HSE06 run on hexagonal MgMoN₂ (magnesium molybdenum nitride) (#194), Na on the Mg site, on 1 of 8 sublattice sites finished: calculated width of the largest electronic gap close to E_F = 0.777 eV, calculated energy of the lowest unoccupied state relative to the highest occupied state = 0.000 eV
HSE06 run on (110)-oriented tetragonal intermetallic Ir₃Rh₅ surface (#123), thickness t = 3.8 Å (remark: doubtful: it includes the strain energy of another functional's geometry) finished: surface energy per unit area = 2.9 J/m^2
r2SCAN run on tetragonal PbCuAsF (#129) finished: volume = 18 Å³/atom
HSE06 run on orthorhombic Ga₅AlAs₂Sb₄ (#25), neutral H at an interstitial site, 24-atom supercell, elemental reference states (remark: doubtful: it includes the strain energy of another functional's geometry) finished: formation energy E_f = 1.7 eV